Computed values

| compound | space group | system | theory | remark | result |
|---|---|---|---|---|---|
| gadolinia | C2/m | - | GGA-PBEsol | - | net moment 2.8 μB per atom |
| LaInZnTeSe2 | Pm | - | TM | doubtful: it includes the strain energy of another functional's geometry | energy of formation -0.9 eV per atom |
| CaAuZn3 | C2/c | neutral Au vacancy, 30-atom cell | optB88-vdW | - | density of states within about 0.4 eV of the Fermi level 0.452 states/eV per atom |
| ScPd4Au3 | I4/mmm | - | GGA-PBEsol | without LO-TO splitting | top optical phonon 216 cm⁻¹ |
| Mg4RhAu2Ag | R-3m | neutral Vac_Au, 32-atom supercell | GGA-PBEsol | - | density of states within about 0.4 eV of the Fermi level 0.348 states/eV per atom |
| distrontium cerate | Pbam | (100) facet, 6.1 Å thick film | r2SCAN+D3(BJ) | - | electron affinity 2.5 eV |
| VNiSi | Pnma | (100) surface, 14.8 Å film | GGA-PBEsol | doubtful: the cells may be in different spin or electronic states, so their differences needn't come from the stated change | density of states within about 0.2 eV of the Fermi level 0.974 states/eV per atom |
| Cs2Rb2TeSSe4 | Cm | - | HSE06 | - | energy of mixing from Rb4TeSSe4 and Cs4TeSSe4 in the Cm structure 4.509 meV/atom |
| Al5P4As | Cm | neutral P_As, 50-atom supercell, elemental reference states | PBEsol+D3(BJ) | doubtful: it includes the strain energy of another functional's geometry | defect formation energy -0.3 eV |
| CuZnAs | F-43m | (110) surface, 6.1 Å film | LDA | - | density of states within about 0.2 eV of the Fermi level 0.262 states/eV per atom |
| Sc2Bi2Sb2Te9 | Cm | 2D form, number of layers: 1 | vdW-DF-cx | - | electron affinity 4.2 eV |
| ScPd6PbGe | P-6 | - | r²SCAN | - | density 10.73 g/cm³; mean distance to the nearest neighbour 2.650 Å; lattice constant a 7.422 Å; lattice constant c 3.124 Å; mean distance from Ge to its 11 nearest neighbours 2.756 Å; mean distance from Pb to its 11 nearest neighbours 2.902 Å |